First-principles data

We ran rev-vdW-DF2 on the band of the Si-O stretch of OH bonded to Si (mixed with the motion of the slab's own bonds; the higher in wavenumber of 2 such; one mode per cell) at the reacting site after the step O-H* + SiMe3(NMe2) → O-SiMe3* + HNMe2 on α-quartz SiO₂(0001) with 9.7 geminal SiOH/nm² (1.4 nm² cell) (remark: the product may have lower forms) and found that its mean bond distance of the stretching bonds is 1.613 angstrom.